Computed values

interstitial H near the monoclinic HfO₂(001)/amorphous SiO₂ interface (5.6 Å into the monoclinic HfO2 from interface 2, bonded to 1 O at charge +1, bonded to 3 Hf at charge -1) was studied in HISS (remark: one site in one model; a metastable level in HSE06; the H stays a proton, with its electrons on the stack's own atoms; its depth differs with its charge; the same calculation in HSE06 missed its lab check), where its transition level above valence band of monoclinic HfO2 (0/-1) equals 3.07 eV.